Na4Tl4Al6Si6O24BrF in R3
functional: HSE
theoretical bandgap: 4.77 eV

MgPd$_{5}$S in P4/mmm
functional: r²SCAN, from the optical spectrum
plasma frequency of the conduction electrons: 3.23 eV

CuAuGa2Te4 in Pc, temperature: 300
functional: r²SCAN
max. principal κ$_{L}$ (300 K, BTE, r2SCAN): 1.34 W m-1 K-1
average lattice thermal conductivity κ$_{L}$ at room temperature without isotope scattering (Boltzmann transport equation, r2SCAN): 1.20 W m-1 K-1
r2SCAN BTE 4ph share of heat-carrying phonon scattering at room temperature: 22.9 %
thermal-conductivity-weighted median phonon mean free path at room temperature from r2SCAN BTE calculations: 79.9 nm
κ$_{L}$ along a at room temperature (BTE, r2SCAN): 1.18 W m-1 K-1
κ$_{L}$ along b at room temperature (r2SCAN, phonon BTE): 1.06 W m-1 K-1

Hf$_{2}$ZrTa$_{4}$Nb$_{8}$ in I4/m, spin-orbit: if heavy
functional: Eliashberg theory (on r²SCAN's linear response, with PBEsol's spin-orbit correction)
clean-limit coherence length: 10 nm
r2SCAN Fermi-surface spread of the superconducting gap Δ$_{k}$, including any spin-orbit correction: 17 %
r2SCAN λ⟨ω²⟩ with spin-orbit correction where applied: 286 meV²

TiMnCo$_{4}$Zn$_{2}$ in P4/mmm
functional: GGA-PBEsol
net magnetic moment μ: 0.41 μB/atom

BaLa$_{4}$Si$_{3}$O$_{13}$ in P$\bar{6}$
functional: r²SCAN
ρ: 5.38 g/cm³
ΔE vs. competing phases: 6 meV per atom
cohesive energy E$_{c}$: 6.81 eV/atom

MgZnAl2Sb2Te2 in P21, gap: HSE06, wavelength: 633, thickness: 500
functional: r²SCAN with independent particles and HSE06's gap, where absorption reaches 1 per μm
threshold energy hν for an absorption coefficient of 1 per micron: 2.39 eV

LaCu2Al3 in P6/mmm
functional: r²SCAN
incompressibility: 99 GPa

GaAlO$_{3}$ in P6$_{3}$/mmc, temperature: 300, mass of: Ga, mass: 102.9
functional: Boltzmann equation in PET-MAD, on a structure that the potential relaxed and DFT didn't, with Ga's mass set to 102.9
mean phonon thermal conductivity at room temperature from ML-potential Boltzmann transport with mass substitution on one element: 12.78 W m-1 K-1
phonon thermal conductivity κ$_{ph}$ in the best heat-conducting direction at room temperature with the mass of one atomic species altered (Boltzmann transport, machine learning interatomic potential): 13.56 W m-1 K-1
Boltzmann-transport lattice thermal conductivity κ$_{l}$ along the poorest-conducting direction at room temperature from a machine-learned force field after mass substitution on one element: 11.23 W m-1 K-1
lattice thermal conductivity anisotropy ratio κ$_{max}$/κ$_{min}$ at room temperature (BTE, machine-learned potential, one element's mass changed): 1.21
average κ$_{L}$ at room temperature without isotope scattering (MLIP, BTE, one element's mass altered): 12.91 W m-1 K-1
mean relative phonon linewidth at room temperature (BTE, machine-learning potential, one element's mass changed): 2.13 %

1T-niobium(IV) sulfide
functional: vdW-DF-cx
net magnetic moment μ: 0.00 μB/atom

LiMoO2 in P-1, temperature: 900, bands: hse06, carriers: electrons, doping: 19
functional: strained cells' levels (r²SCAN, without spin-orbit coupling)
deformation potential constant E$_{1}$ for electrons: 2.3 eV

Sc$_{2}$VMoC$_{4}$ in P6$_{3}$/mmc
functional: isotropic Eliashberg theory in r²SCAN
T$_{c}$ obtained from the isotropic Eliashberg equations with the r²SCAN functional: 9.3 K

Zr$_{7}$N$_{6}$H$_{2}$ in R$\bar{3}$m
functional: r²SCAN with the coupling to phonons
γ (r2SCAN): 7.47 mJ/(mol K²)

Sc$_{8}$ZrN$_{6}$ in R$\bar{3}$
functional: r²SCAN
plasma energy ħω_p (r2SCAN): 3.22 eV
r2SCAN square-wire resistivity ρ (w = 8 nm, T = 300 K): 31.7 micro-ohm cm
phonon-limited resistivity at 77 K from the Ziman formula (r2SCAN): 1.19 micro-ohm cm
electron transport lifetime τ$_{tr}$ at room temperature (Drude model, r2SCAN): 19.5 fs
phonon-limited TCR at room temperature: 0.473 % per K
resistivity ratio of the least conductive to the most conductive direction at the r2SCAN level: 5.85

TlCuO in I$\bar{4}$m2, temperature: 900, bands: hse06, carriers: electrons, doping: 19
functional: perturbation theory (r²SCAN+U)
ε$_{∞}$ (AMSET input): 7.4

CdZnTe2 in R3m
functional: HSE
theoretical minimum vertical gap between the valence and conduction bands: 1.60 eV
ρ: 5.60 g/cm³
ΔE vs. competing phases: 20 meV per atom